crystal, space group, case, theory, remark, result
monoclinic zirconia, P2_1/c, "La_Zr-Ta_Zr pair, charge +1, spin 1/2, about C1 symmetry, nucleus: Ta with 7 O at 1.90 to 2.33 Å, part of the defect, 2.12 Å from the atom with the most spin", HSE06, "transition-metal guests' couplings missed their lab check; a lower, rearranged state exists; the isotropic part lacks core polarization; in a test radical the isotropic part was over 25% off the all-electron value", dipolar hyperfine coupling constant of ¹⁸¹Ta (T in A∥ = a_iso + 2T) 2.79 MHz
"α-cristobalite SiO2(101) with 4.9 F per nm², then modified (O replaced by 2 F: 3.7 per nm²)", -, "recoil ejection of OSiF3 from the surface, kick along the outward normal to the group OSiF3 as a whole, which has 1 O-Si bond to the surface and whose O lies 2.54 Å below the highest atom, 1.63 nm² cell at 0 K, one trajectory after a recoil of 13.1 eV", r2SCAN molecular dynamics, -, sum of the sphere-projected local magnetic moments on the OSiF3 at 11.96 fs 0.00 μ_B; sum of the sphere-projected local magnetic moments on the OSiF3 at 22.94 fs 0.00 μ_B; sum of the sphere-projected local magnetic moments on the OSiF3 at 37.41 fs 0.00 μ_B; sum of the sphere-projected local magnetic moments on the OSiF3 at 53.76 fs 0.00 μ_B; sum of the sphere-projected local magnetic moments on the OSiF3 at 80.18 fs 0.49 μ_B; sum of the sphere-projected local magnetic moments on the OSiF3 at 106.7 fs 0.57 μ_B
reaction in which H2O2 oxidizes the Si-Si bond of the silicon model cluster Si(SiH3)(OH)2-SiH3 in water, -, "no further explicit waters, etchant at 1 mol/L, one-step oxidation", ωB97M-V/SMD//B3LYP-D4, "this method missed its lab check; probably too high, as this functional overestimates saddles with a long O-O bond", gas-phase electronic energy term in the Gibbs free energy barrier ΔG‡ at 25 °C 90.6 kJ/mol; implicit solvation contribution to the free energy barrier at 25 °C 1.2 kJ/mol; ZPE contribution to ΔG‡ at 25 °C 1.5 kJ/mol; thermal enthalpy correction to ΔG‡ (excluding ZPE) at 25 °C -0.2 kJ/mol; -TΔS term in the Gibbs free energy barrier at 25 °C 41.9 kJ/mol
pristine anatase TiO2(101), -, "F atom (in ClF2; bonded to Cl; F-Cl 1.64 Å) of reacted ClF3 (split into ClF2 (on O) and F (on Ti)), 0.86 nm⁻² coverage", PBEsol ΔSCF on r2SCAN+rVV10 geometries, "not checked against measurements; other products may be lower; less sure, as electrons probably drifted into a level that the hole pulls down", "F 1s CLS relative to gas-phase ClF3 (F bonded to Cl, averaged over 3 atoms) -1.29 eV"
the gas-phase reaction Ru(cyclo[CHCHCHCHN])(EtCp) + Si(CH3)(OSiH3)3 → Ru(cyclo[CHCHCHCHN])(CH3) + Si(OSiH3)3(cyclo[C(CH2CH3)CHCHCHCH]), -, second reactant: a molecular model of a methyl; surface modeled: a low-k organosilicate, PBE0-D3(BJ)//ωB97X-D3(BJ), not checked against measurements, enthalpy of reaction at 298 K 363.3 kJ/mol
CuCl(110) slab, -, "reaction Cu* + Cl* + NH3(g) → Cu vacancy + CuCl(NH3)(g) at a top Cu atom (originally bonded to 3 Cl), surface unit cell of 1.60 nm²", rev-vdW-DF2//r2SCAN+rVV10, "not checked against measurements; the whole slab distorted, so it may not be the real surface", net reaction energy per atom removed 0.65 eV
gas-phase product complex Co((CH3)3CNH)(CO)3·CH3CHCH2 from the protonolysis Co(CH2CHCH2)(CO)3 + (CH3)3CNH2, -, singlet state, ωB97X-V, -, r_Co–C (bond cleaved in the reaction) 2.13 Å; cobalt-carbon bond order from Mayer analysis for the bond that the reaction breaks 1.06; r_H–N (bond cleaved in the reaction) 2.42 Å; hydrogen-nitrogen bond order from Mayer analysis for the bond that the reaction breaks 0.00; Co–N separation for the bond created by the reaction 1.97 Å; Mayer bond order (MBO) of the Co–N bond created during the reaction 0.77
"β-Si3N4(0001), bare and reconstructed", -, "one impact of a neutral 25 eV He atom, normal incidence, impact parameters 1.78 Å to N (0.8 Å deep) and 0.46 Å to Si (1.9 Å deep), slab at 0 K, depth measured from the topmost host atom, positive inward", r2SCAN molecular dynamics, "the pseudopotentials make the closest collision's repulsion too low; one trajectory, not a mean", projectile depth after 11.3 fs 1.41 Å; projectile depth after 13.9 fs 1.37 Å; projectile depth after 21 fs 1.07 Å; projectile depth after 28.6 fs 0.48 Å; projectile depth after 35.6 fs -0.66 Å; projectile depth after 42.5 fs -1.82 Å
β-Ga2O3, C2/m, "Ca on Ga's site next to a vacancy of Ga, charge -1, spin 1/2, on the Ga site with 4 O at a mean 1.84 Å and the Ga site with 6 O at a mean 2.00 Å, about C1 symmetry, nucleus: O with 1 O at 1.30 Å, 1 Ga at 2.18 Å and 1 Ca at 2.37 Å, with the most spin", DD-PBE0 on HSE06 geometries, -, Fermi contact hyperfine coupling a_iso of ¹⁷O -48.3 MHz; ¹⁷O dipolar hyperfine coupling T (A∥ = a_iso + 2T) -86.2 MHz; Voronoi spin population of the atom 0.494 electrons
aqueous-phase [NiBr2(H2O)4], -, "octahedral, spin multiplicity 3", ωB97M-V/SMD//B3LYP-D4 with no outer waters, -, Ni charge in Knizia's intrinsic atomic orbital scheme 1.29 e; average Br ligand charge (IAO) -0.79 e; mean IAO fragment charge per aquo ligand 0.07 e; IAO charge on the most positive H 0.431 e; spin population at the Ni center 1.75
ordered Hf0.5Zr0.5O2, Pc, "Sc_Hf-Ti_Hf pair, polar orthorhombic phase, Hf and Zr in alternate (001) planes, charge 0, spin 1/2, about C1 symmetry, nucleus: Ti with 7 O at 1.86 to 2.34 Å, part of the defect, 2.16 Å from the atom with the most spin", DD-PBE0 on HSE06 geometries, "not checked against measurements; a lower, rearranged state exists", C_Q(⁴⁷Ti) 33.1 MHz
H-terminated Si(110) (one H per surface Si atom), -, "etch step (*Si)(*SiH)2SiBr + H2O(g) → (*Si)(*SiH)SiBr(OH) + *SiH2 (H2O breaking the Si-Si chain bond), 1.25 nm² supercell", HSE06-D3(BJ)//r2SCAN+rVV10, "its k-points omit Γ, so the gap may be too wide", "calculated E_g of the thin slab before reaction, surface states included 2.51 eV; pre-reaction highest occupied energy level of the slab with respect to vacuum -5.71 eV; energy of the lowest unoccupied state of the initial slab, referenced to vacuum -3.20 eV; calculated E_g of the thin slab at the TS, surface states included 2.40 eV; calculated energy gap E_g of the thin slab with its surface states after reaction, before product desorption 2.47 eV"
ZrSiO4 (zirconium silicate), I4_1/amd, "V_O, N↑ − N↓ equivalent to 1 μB at q = +1 and 0 μB at q = 0", DD-r2SCAN, one charge is never the lowest (negative U); such values missed their lab check, "Franck–Condon relaxation energy in charge state +1 after a vertical transition from charge state 0 1.44 eV; Huang–Rhys factor on the q = +1 potential energy surface, starting from the q = 0 structure 34; effective vibrational energy ħΩ of the charge +1 state along the +1/0 configuration coordinate 37 meV; Franck–Condon relaxation energy in charge state 0 after a vertical transition from charge state +1 1.41 eV; Huang–Rhys factor on the q = 0 potential energy surface, starting from the q = +1 structure 31; effective vibrational energy ħΩ of the charge 0 state along the +1/0 configuration coordinate 39 meV"
"HCl/4H-SiC(11-20) at 0.9 HCl nm⁻², from the clean surface", -, "removal of one surface atom as SiCl(g), surface unit cell of 1.07 nm²", rev-vdW-DF2//r2SCAN+rVV10, not checked against measurements; an upper bound, "removal energy of the most easily removed site found, with surface species providing any ligands 8.23 eV"
alpha-gallium nitride, -, "Fe_Ga-O_N pair, charge 0, spin 2, about Cs symmetry, nucleus: Fe with 3 N at 1.98 to 2.07 Å and 1 O at 2.20 Å, part of the defect and with the most spin", HSE06, -, Voronoi spin population of the atom 3.651 electrons; l = 0 projected spin population in the atom's PAW sphere 0.028 electrons; PAW-sphere p spin population of the atom 0.058 electrons; d contribution to the site's PAW-sphere spin magnetisation 3.461 electrons
alpha-tin monoxide, P4/nmm, "N_O, charge -1, S4 but nearly D2d symmetry", RPBE at r2SCAN's lattice, -, average N–Sn bond length over 4 bonds to the defect N 2.188 Å